{"formula": "ScGe2SbSe2S3", "sg": "Cm", "xc": "RPA@r²SCAN", "remark": "doubtful: the cell and its end members may not have kept one structure", "energy of mixing from ScGe2SbSe5 and ScGe2SbS5 in the Cm structure [meV/atom]": 10.30}
{"formula": "ScGe2SbSe4S", "sg": "Cm", "xc": "r²SCAN", "remark": "doubtful: the cell and its end members may not have kept one structure", "energy of mixing from ScGe2SbSe5 and ScGe2SbS5 in the Cm structure [meV/atom]": -1.377}